First-principles data

r2SCAN run on La₃Cu (space group Pnma, no. 62) finished: E_f = -0.07 eV atom⁻¹
r2SCAN run on VNi3Pt12 (space group P4/mmm) finished: average V Bader charge = 1.44 e, average Ni Bader charge = 0.54 e, average Pt Bader charge = -0.25 e
r2SCAN run on Mg₂Pd₂Al (space group C2/c, no. 15) finished: Fermi-level DOS projected onto Pd 4d orbitals (per eV per Pd atom) = 0.13, Fermi-level DOS projected onto Al 3p orbitals (per eV per Al atom) = 0.59
r2SCAN+rVV10 run on TaF5 (space group Pnma) finished: elastic modulus c44 = 14.1 GPa, elastic modulus c55 = 0.7 GPa, elastic modulus c66 = 9.6 GPa